| Formula | Symmetry | Case | Functional | Remark | Result |
|---|---|---|---|---|---|
| amorphous InGaZnO_x (In/Ga/Zn molar ratio 2/2/1) | - | H atom (of a hydroxyl; nearest O at 1.021 and 1.49 Å; its O has In at 2.20 Å (which has 5 O), In at 2.32 Å (4 O), In at 2.33 Å (6 O)) at interstitial H (charge -1; as a hydroxyl; nearest metals In at 2.5 Å, In at 2.7 Å, Ga at 2.8 Å, In at 2.8 Å and In at 2.9 Å) | DFT-r2SCAN | such values missed their lab check, which had only other elements; a learned potential made the glass; metals trap two of the electrons, and in HSE06 such forms are almost never as stable as charge +1 | ²H NMR quadrupolar coupling parameter C_Q 0.149 MHz; quadrupolar asymmetry 0.10 |
| an interstitial O2 molecule in amorphous Ga2O3 | - | at a site beside a void where it rests at charge 0 as a triplet O2 molecule, with O bonded to no metal, and O bonded to no metal, Fermi level at the conduction band minimum, against O2 gas | DFT-HSE06 | a learned potential made the glass; not checked against measurements, and a related check on crystals missed; without dispersion; one site in one model | formation energy in charge state 0 1.41 eV; formation energy in charge state -1 0.36 eV; formation energy in charge state -2 -0.68 eV |
| zincblende AlP | F-43m | point defect Ti(Al), +1 charge state, excluding phonon scattering by free carriers | HSE06 (partly with r²SCAN force constants) + T-matrix and Boltzmann transport | the same calculation in r2SCAN missed its lab check on dopants that give free carriers; the defect's scattering is probably a little low | defect density required to reduce the lattice thermal conductivity by 10% at room temperature 1.1e+19 cm^-3; defect density required to reduce the lattice thermal conductivity by 50% at room temperature 1.4e+20 cm^-3 |
| gas-phase dissociation Si(nPr)(OMe)2⁺ → Si(OMe)2 + nPr⁺ (rearranged) | - | - | ωB97M-V//ωB97X-D3(BJ) | not checked against measurements | ΔE_diss(0 K) 2.87 eV |
| Hf at the Σ3 (112)[1-10] symmetric tilt grain boundary in bcc Mo | - | most stable site, one solute atom per 0.73 nm² | DFT-r2SCAN | - | smallest Hf-Mo spacing around the Hf solute 2.79 Å; Bader charge on the Hf solute atom 1.20 e; Hf solute Voronoi volume 17.0 Å³ |
| orthorhombic Si2ON2 | Cmc21 | point defect Y(Si) | r²SCAN with HSE06 band edges | this method missed its lab check | max. stable charge state q 3 e; lowest stable charge state q -1 e |
| amorphous InGaZnO_x (In/Ga/Zn molar ratio 5/1/6) | - | Zn atom (bonded to 4 O; to 5 O without the defect; 3.67 Å from the defect) at an O vacancy (charge 0; the missing O was bonded to 1 In, 1 Ga and 2 Zn; nearest metals Ga at 1.5 Å, In at 2.0 Å, Zn at 2.1 Å, Zn at 2.8 Å and Zn at 2.9 Å) | DFT-r2SCAN | such values missed their lab check; a learned potential made the glass | ⁶⁷Zn quadrupolar coupling constant C_Q 18.2 MHz; quadrupolar asymmetry 0.55 |
| CH2CHCCH adsorbed on Al/Ir-terminated IrAl(110) | - | - | RPBE//rev-vdW-DF2 | the same calculation in rev-vdW-DF2 missed its lab check | adsorbate binding energy (negative = attractive) -1.78 eV; ΔE_f [CH4(g)/H2(g) reference] 5.34 eV |
| Al | Fm-3m | H-N pair (interstitial H and interstitial N), 108-site supercell, 3.36 Å apart, sharing no host neighbours, H beside 4 Al, N beside 4 Al | DFT-r2SCAN | not checked against measurements | binding energy (positive for attraction) 0.035 eV |
| gaseous IrCp(CO)(CNMe) | - | name: carbonyl(cyclopentadienyl)(methyl isocyanide)iridium | B2GP-PLYP-D3(BJ)//ωB97X-D3(BJ) | not checked against measurements; the ion is at best metastable | VDE (anion) 1.07 eV |
| rhombohedral Al2O3 | R-3c | corundum structure, uniaxial tension along [10-10], all other stress components relaxed | DFT-r2SCAN | - | length of the most stretched Al–O bond at 0% tensile strain 1.967 Å; length of the most stretched Al–O bond at 1% tensile strain 1.981 Å; length of the most stretched Al–O bond at 2.5% tensile strain 2.003 Å; length of the most stretched Al–O bond at 5% tensile strain 2.045 Å; length of the most stretched Al–O bond at 7.5% tensile strain 2.102 Å; length of the most stretched Al–O bond at 8.8% tensile strain 2.147 Å |
| cubic Al3Sc | Pm-3m | point defect Mn(Al) | DFT-r2SCAN | not checked against measurements | solution energy of Mn relative to bulk Mn and bulk Al 0.31 eV |